First-principles data

PBE gives Al<sub>4</sub>P<sub>2</sub>S<sub>3</sub> [P-6m2] a formation energy of -0.5 eV/atom.

PBE+D3 gives the (11-20) facet of GaAl<sub>2</sub>N<sub>3</sub> [P3m1] (4.7 Å film) (remark: doubtful: it includes the strain energy of another functional's geometry) a specific surface energy of 2.5 J m-2.

WC predicts that the (111) surface of In [Im-3m] (7.7 Å film) (remark: doubtful) has a density of states within about 0.2 eV of the Fermi energy of 0.455 states/eV per atom.

As measured, NiSi (Pnma) has a work function of 4.82 eV. optB88-vdW predicts that the (001) facet of B31 nickel monosilicide (11.2 Å film) has a vacuum work function of 4.5 eV.

PBEsol predicts that a neutral vacancy on the W sublattice (site 3 of 4) in VW<sub>4</sub>Ge<sub>3</sub>Si<sub>7</sub> [Cm] (30-atom cell) (remark: doubtful: the average over energy may be far from the value at the Fermi level itself, and can even change the other way) has a density of states within about 0.4 eV of the Fermi energy of 0.279 states/eV per atom.

PBE predicts that a neutral native P interstitial in ordered GaP<sub>0.75</sub>As<sub>0.25</sub> [P-4m2] (32-atom cell, from the pure elements) (remark: doubtful) has a formation energy of 3.3 eV.

rev-vdW-DF2 predicts that Zr2TiSe6 [C2/m] has a density of states within about 0.4 eV of the Fermi energy of 0.252 states/eV per atom.

PBE predicts that the (110) facet of ordered Hf<sub>0.5</sub>Zr<sub>0.5</sub>O<sub>2</sub> [I4<sub>1</sub>/a] (3.6 Å film) has a CBM depth below vacuum of 2.3 eV.

PBE gives MnNiTe<sub>2</sub> [P-3m1] an average volume per atom of 20 A^3/atom.

MACE-MPA-0 (machine-learned potential) gives Cu2ZnGeSe4 [I-4] an arithmetic mean of the Voigt and Reuss shear moduli of 23.82 GPa, a Young's modulus E in the Hill approximation of 62.81 GPa, an elastic modulus C<sub>11</sub> of 78.57 GPa, an elastic modulus C<sub>12</sub> of 47.94 GPa, an elastic modulus C<sub>13</sub> of 47.92 GPa and an elastic modulus C<sub>33</sub> of 74.66 GPa.

In the lab, MnTe (P63/mmc) shows an ordered moment of 5 μB (NiAs type, for Mn). PBE predicts that manganese monotelluride [P6<sub>3</sub>/mmc] (remark: not the ground state) has a density of states within about 0.4 eV of the Fermi energy of 0.785 states/eV per atom, a spin polarization near the Fermi level of -18.95 % and a maximum site-projected spin moment of 3.654 Bohr magnetons.

HSE06@PBE predicts that the (11-20) facet of ordered Mg<sub>0.5</sub>Zn<sub>0.5</sub>O [P3m1] (6.5 Å film) has an ionization potential of 7.3 eV.